Formula & System & Method & Remark & Result \\
\hline
Pca2_1 HfO$_2$ (011) slab in vacuum (8 cation layers) & polar axis c, with 2 H2O taken up on each face and 1 × (H⁺ taken off on the positive face and H⁺ added on the negative face) per 37 Å² cell & LDA on r2SCAN+rVV10 geometries & not checked against measurements; the bare film is only metastable & energy change per cell on H$_2$O uptake, relative to the bare film (negative if favourable) -8.423 eV \\
Pca2_1 ZrO$_2$ (011) slab in vacuum (6 cation layers) & polar axis c, with 3 H2O taken up on each face and 1 × (H⁺ taken off on the positive face and H⁺ added on the negative face) per 38 Å² cell & PBEsol on r2SCAN+rVV10 geometries & not checked against measurements; the bare film is only metastable & energy change per cell on H$_2$O uptake, relative to the bare film (negative if favourable) -9.000 eV \\
Pca2_1 Hf$_{0.5}$Zr$_{0.5}$O$_2$ (011) slab in vacuum (8 cation layers) & polar axis c, Hf and Zr in alternate planes, with 3 H2O taken up on each face per 37 Å² cell & r2SCAN on r2SCAN+rVV10 geometries & the same calculation in r2SCAN+rVV10 missed its lab check; includes the effect of the field from its faces' net charge; the bare film is only metastable & ΔE$_{ads}$ per H$_2$O vs. the bare slab (exothermic if negative) -1.394 eV \\